Calculated properties

r²SCAN+U predicts that cubic Mn₃ScAl₄O₁₂ in Im3̄ has a ΔEf of -2.90 eV atom⁻¹. r²SCAN predicts that monoclinic KFe₃SiO₇ in Cm has a ΔEf of -1.93 eV atom⁻¹. r²SCAN predicts that CaZnAl in Pnma has a ΔEf of -0.34 eV atom⁻¹. r²SCAN+rVV10 predicts that HgGa2O4 in Fd-3m has a ΔEf of -1.62 eV atom⁻¹. r²SCAN+rVV10 predicts that monoclinic Cs₄PtCO₃ in Cm has a ΔEf of -1.30 eV atom⁻¹. r²SCAN gives La2Pd2Cu15 in C2/m a ΔEf of -0.15 eV atom⁻¹. r²SCAN+rVV10 gives cubic Rb₂CuScF₆ in Fm3̄m a ΔEf of -3.19 eV atom⁻¹. r²SCAN+rVV10 predicts that tetragonal V₂OsBeP₂ in P4̄m2 has a ΔEf of -0.56 eV atom⁻¹. r²SCAN+U gives orthorhombic Mg₂Ni₅O₈ in Immm a ΔEf of -1.51 eV atom⁻¹. r²SCAN predicts that orthorhombic InSnI₃ in Cmcm has a ΔEf of -0.53 eV atom⁻¹. r²SCAN predicts that hexagonal MgFe₂Cu₆Ge₄ in P6/mmm has a ΔEf of 0.13 eV atom⁻¹. r²SCAN predicts that HgBF4 in Pmm2 has a ΔEf of -2.50 eV atom⁻¹. r²SCAN predicts that cubic MnPdZnAl in F4̄3m has a ΔEf of -0.42 eV atom⁻¹. r²SCAN+U predicts that Y2ZnFeO6 in P21/c has a ΔEf of -2.75 eV atom⁻¹. GGA-PBEsol gives trigonal RaBa₃Nb₂O₉ in P321 a ΔEf of -2.91 eV atom⁻¹. r²SCAN gives monoclinic AgReO₄ in C2/m a ΔEf of -1.38 eV atom⁻¹. Experiment gives AgReO4 (I41/a) a formation enthalpy of -176 kcal/mol (298 K).